DFT results

ZnAsS (space group Pnma), (010) surface, 5.5 Å film
functional: LDA
electronic DOS in a window of about ±0.2 eV centered on the Fermi energy: 0.355 states/eV per atom

Zr$_2$Ir (space group I4/mcm, no. 140)
functional: optB88-vdW
electronic DOS in a window of about ±0.2 eV centered on the Fermi energy: 1.232 states/eV per atom

Ta$_2$CN(11-20) (space group P3m1, no. 156), thickness t = 6.5 Å
functional: PBEsol
electronic DOS in a window of about ±0.2 eV centered on the Fermi energy: 0.433 states/eV per atom

YCI (space group C2/m, no. 12), free-standing 2D crystal, 2L
functional: r2SCAN+rVV10
electronic DOS in a window of about ±0.2 eV centered on the Fermi energy: 0.293 states/eV per atom

PbSi2Ge3 (space group Imm2), (010) surface, 18.3 Å film
functional: PBEsol
electronic DOS in a window of about ±0.2 eV centered on the Fermi energy: 0.174 states/eV per atom

ReWS$_4$ (space group Pm, no. 6), free-standing 2D crystal, layer count 1
functional: PBE+D3(BJ)
electronic DOS in a window of about ±0.2 eV centered on the Fermi energy: 0.494 states/eV per atom

VWSi$_4$ (space group C2/m, no. 12)
functional: PBEsol
electronic DOS in a window of about ±0.2 eV centered on the Fermi energy: 0.327 states/eV per atom

orthorhombic NiSi(100) (space group Pnma, no. 62), thickness t = 5.0 Å
functional: PBEsol
electronic DOS in a window of about ±0.2 eV centered on the Fermi energy: 0.719 states/eV per atom

Mn2P (space group P-62m)
functional: PBEsol
electronic DOS in a window of about ±0.2 eV centered on the Fermi energy: 0.882 states/eV per atom
spin polarization around the Fermi energy: 40.03 %
largest atomic spin magnetic moment: 2.451 μB
experiment: ordered moment = 1.68 μB (hexagonal, for Mn, 4.2 K, Mn II site)

In3AuSn (space group Cm), (010) surface, 5.2 Å film
functional: PBEsol
electronic DOS in a window of about ±0.2 eV centered on the Fermi energy: 0.437 states/eV per atom

Pd2GeSi (space group P21), (100) surface, 9.8 Å film
functional: PBE
electronic DOS in a window of about ±0.2 eV centered on the Fermi energy: 0.345 states/eV per atom

TiAl$_2$(001) (space group Cmcm, no. 63), thickness t = 5.6 Å
functional: PBEsol
electronic DOS in a window of about ±0.2 eV centered on the Fermi energy: 0.778 states/eV per atom